DFT results

Within optB88-vdW//r²SCAN+rVV10, MoO2Cl2 adsorbed on a full inhibitor layer of 1-octanethiol (bound by OctSH → C8H17S* + ½ H2; 5.6 per nm²) on clean TiN(100) surface (1.78 nm² of surface per supercell) (remark: not checked against measurements; its electronic state is in doubt) is found to have a molecular ΔE_ads (negative for binding) of -0.43 eV.
Within rev-vdW-DF2//r²SCAN+rVV10, tetrakis(dimethylamido)hafnium adsorbed on a full inhibitor layer of pentanenitrile (bound by BuCN → C5H8N* + ½ H2; 2.5 per nm²) on bare ruthenium(0001) (1.57 nm² of surface per supercell) (remark: not checked against measurements) is found to have a molecular ΔE_ads (negative for binding) of -0.68 eV.